DFT results

Task: estimate the DFT (r2SCAN) result for V3Fe3Al2 [R3m, rhombohedral] (remark: metallic, and in good metals electrons carry most of the heat).
Answer: ratio of bulk to shear moduli (K/G) 1.45, speed of sound (longitudinal) 7.36 km/s, shear wave velocity 4.41 km/s, Debye-averaged speed of sound 4.88 km/s, ΘD 633 K and minimum lattice thermal conductivity 1.7 W/m·K

Q: What does DFT (r2SCAN) give for TaPtB [Cmcm, orthorhombic]?
A: The electronic density of states at the Fermi level N(EF) is 0.29 per eV per atom.